HfNb<sub>3</sub>GaC<sub>3</sub> (space group P3m1, trigonal) by DFT (PBEsol) => mean atomic volume 12.9 Å³ per atom
anti-Ruddlesden-Popper Sr4Sb2O (space group I4/mmm) by DFT (r2SCAN) => E<sub>form</sub> -1.82 eV atom⁻¹
ZrTi<sub>2</sub>S<sub>6</sub> (space group P-31m, trigonal) by r2SCAN, of the electrons alone, at long wavelengths => refr. index 3.357, refractive index anisotropy (Δn) 1.391
L12 TiCo<sub>3</sub> by DFT (r2SCAN) => magnetic moment per atom 0.71 μ_B/atom
BiBrF<sub>2</sub> (space group P-3m1, trigonal) by r2SCAN+rVV10 => density 6.47 g/cc, signed distance to the hull of all other phases (positive above) 91 meV atom⁻¹, cohesive energy of the solid 3.41 eV atom⁻¹
LiZnNb<sub>3</sub>O<sub>9</sub> (space group P3c1, trigonal) by DFT (r2SCAN) => magnetic moment per atom 0.00 μ_B/atom
ScBrF<sub>2</sub> (space group P4/mmm, tetragonal) by hybrid DFT (HSE06) => theoretical band gap E<sub>g</sub> 4.40 eV
SrZnSbAs (space group P4/nmm) by DFT (r2SCAN) => magnetic moment per atom 0.00 μ_B/atom
RbTeO<sub>3</sub> (space group Fm-3m, cubic) by hybrid DFT (HSE06) => mean atomic volume 13.9 Å³ per atom
CaPb<sub>2</sub>Cl<sub>6</sub> (space group P-62m, hexagonal) by the Bethe-Salpeter equation (on r2SCAN's bands) => lowest singlet exciton binding energy from the Bethe–Salpeter equation 0.262 eV, splitting between the lowest singlet and the lowest bright exciton 45 meV, total oscillator strength per unit volume of the lowest-energy bright exciton 1.27 per nm³, oscillator strength f of the lowest-energy bright exciton, maximized over light polarization 3.8 per nm³, E(S<sub>1</sub>) − E(T<sub>1</sub>) 40.7 meV
LiOs<sub>2</sub>Be<sub>7</sub>Si<sub>2</sub> (space group R3m, rhombohedral) by DFT (r2SCAN) => ρ<sub>ph</sub>(300 K) along the best-conducting direction (r2SCAN) 23.37 μΩ cm, maximum-to-minimum directional resistivity ratio from the r²SCAN functional 1.03, Ziman resistivity ρ<sub>e</sub>-ph at T = 77 K (r²SCAN) 2.00 μΩ cm, temperature coefficient of the phonon-limited resistivity at 300 K 0.476 % per K, Drude relaxation time at 300 K (r2SCAN) 13.2 fs, plasma energy ħω_p (r2SCAN) 3.94 eV
Ca<sub>3</sub>GeBr<sub>2</sub> (space group Immm, orthorhombic) by r2SCAN+rVV10 => static relative permittivity 18.6
Na<sub>4</sub>UO<sub>5</sub> (space group I4/m, tetragonal) by DFT (r2SCAN) => E<sub>form</sub> -2.53 eV atom⁻¹ [measured: formation enthalpy -2457 kJ/mol (298.15 K)]
LiBi<sub>3</sub>O<sub>4</sub>Br<sub>2</sub> (space group Amm2, orthorhombic) by hybrid DFT (HSE06) => theoretical smallest direct band-gap energy E<sub>g</sub>,dir 4.00 eV
gallia (space group P-3m1, trigonal) by hybrid DFT (HSE06) => theoretical smallest direct band-gap energy E<sub>g</sub>,dir 4.52 eV, density 5.53 g/cc, signed distance to the hull of all other phases (positive above) 174 meV atom⁻¹ [measured: Ga2O3 (α, R-3c): density 6.44 g/cm³ (X-ray density); Ga2O3 (β, C2/m): smallest direct gap 4.9 eV (ARPES)]
potassium dihydrogen orthovanadate (space group Fdd2, orthorhombic) by G0W0 from r2SCAN => minimum direct G0W0 band gap (r2SCAN starting point) 6.99 eV, ΔE<sub>g</sub> (direct minus fundamental, G0W0 from r²SCAN) 0.00 eV